Within HSE06-D3(BJ)//r2SCAN+rVV10, the reaction Hf(NH2)2* + 2 F* → Hf vacancy + HfF2(NH2)2(g) at a top Hf atom (originally bonded to 6 F) on HfF₄ (100) surface (1.52 nm² supercell) (remark: not checked against measurements) is found to have an energy to desorb the etch product of 4.04 eV.

Within HSE06-D3(BJ)//r2SCAN+rVV10, the reaction Zr(N2H4)2* + 4 F* → ZrF4(N2H4)2(g) at the added Zr atom (originally bonded to 6 F) on β-ZrF₄(100) plus one ZrF₄ formula unit (1.54 nm² supercell) (remark: not checked against measurements; a state may be metastable) is found to have an energy to desorb the etch product of 3.02 eV.

The reaction Al(OH)2* + F* → AlF(OH)2(g) at the added Al atom (originally bonded to 5 F) on α-AlF3(01-12) with one added AlF3 unit (1.92 nm² cell) was studied in HSE06-D3(BJ)//r2SCAN+rVV10 (remark: not checked against measurements), where its energy to desorb the etch product equals 3.98 eV.

Within RPBE//r2SCAN+rVV10, the reaction ScBr* + 2 F* → Sc vacancy + ScF2Br(g) at a top Sc atom (originally bonded to 6 F) on ScF₃ (100) facet at its site of sixfold coordination (1.62 nm² supercell) (remark: not checked against measurements; includes a rearrangement of the surface; the vacancy's form may be peculiar to r2SCAN+rVV10) is found to have an energy to desorb the etch product of 4.02 eV.

The reaction Hf(dmae)3* + F* → Hf vacancy + HfF(dmae)3(g) (dmae = 2-dimethylaminoethoxide) at a top Hf atom (originally bonded to 6 F; already out on the surface, 6.3 Å from its lattice site) on m-HfO₂(1̄11) fluorinated to 18.3 F per nm² (1.31 nm² cell of a rebuilt version of the surface) was studied in RPBE//r2SCAN+rVV10 (remark: not checked against measurements; crowded by its periodic images; the surface has many rebuilt forms, and lower ones may exist; the surface is metastable, as it has a lower form), where its energy to desorb the etch product equals 0.34 eV.

Within ωB97M-V//r2SCAN+rVV10, the reaction In(NMe3)2* + 3 F* → In vacancy + InF3(NMe3)2(g) at a top In atom (originally bonded to 6 F) on InF₃ (011̄2) surface (1.17 nm² supercell) (remark: not checked against measurements; a state may be metastable) is found to have an energy to desorb the etch product of 2.76 eV.

Within rev-vdW-DF2//r2SCAN+rVV10, the reaction Mg(dmae)* + Cl* → Mg vacancy + MgCl(dmae)(g) (dmae = 2-dimethylaminoethoxide) at a top Mg atom (originally bonded to 5 Cl) on MgCl₂ (101̄4) surface (1.56 nm² supercell) (remark: not checked against measurements) is found to have an energy to desorb the etch product of 3.72 eV.

Within rev-vdW-DF2//r2SCAN+rVV10, the reaction Ni(CO)4* → Ni(CO)4(g) at the added Ni atom (originally bonded to 3 Ni) on Ni(111) with an adatom (1.30 nm² supercell) (remark: not checked against measurements; a state may be metastable) is found to have an energy to desorb the etch product of 2.60 eV.

Within rev-vdW-DF2//r2SCAN+rVV10, the reaction HfH* + 3 F* → Hf vacancy + HfHF3(g) at a top Hf atom (originally bonded to 6 F) on HfF₄ (1̄11) surface (1.78 nm² supercell) (remark: not checked against measurements) is found to have an energy to desorb the etch product of 2.49 eV.

Within RPBE//r2SCAN+rVV10, the reaction Ti(CF3COO)4* + 4 H* (on O) → Ti vacancy holding 4 H + Ti(CF3COO)4(g) at a top Ti atom (originally bonded to 5 O) on bare anatase TiO2(101) (1.55 nm² cell) (remark: not checked against measurements; a state may be metastable; the last uptake includes an O atom's return to its site) is found to have an energy to desorb the etch product of 1.10 eV.

The reaction YCl3(PEt3)* + 3 H* (on O) → Y vacancy holding 3 H + YCl3(PEt3)(g) at a top Y atom (originally bonded to 5 O) on clean Y₂O₃(111) surface of the bixbyite phase (1.94 nm² supercell) was studied in HSE06-D3(BJ)//r2SCAN+rVV10 (remark: not checked against measurements; a state may be metastable), where its energy to desorb the etch product equals 6.95 eV.

Within rev-vdW-DF2//r2SCAN+rVV10, the reaction La(PF3)* + 3 Cl* → La vacancy + LaCl3(PF3)(g) at a top La atom (originally bonded to 8 Cl) on LaCl₃ (101̄0) surface (1.96 nm² supercell) (remark: not checked against measurements) is found to have an energy to desorb the etch product of 4.51 eV.